DFT results

| Compound | Space group | Case | Functional | Result |
|---|---|---|---|---|
| SiO2 | Pm-3m, #221 | H at an interstitial site | the study of a defect (r2SCAN, against HSE06's band edges) | defect's formation energy in mid-gap, under the growth that favours it 2.12 eV |
| Al3BO6 | Pnma | interstitial Cl | the study of a defect (r2SCAN, against HSE06's band edges) | defect's formation energy in mid-gap, under the growth that favours it 8.29 eV; mid-gap cost of interstitial Cl from its element 7.09 eV |